{"compound": "freestanding (100)-oriented film of rocksalt GaN (Fm-3m, 12 cation layers thick)", "system": "bare", "method": "r2SCAN+rVV10", "remark": "not checked against measurements", "mean bond length of surface nitrogen with 5 cation neighbours [Å]": 2.11, "avg. Bader charge of surface N (CN = 5) [e]": -1.65}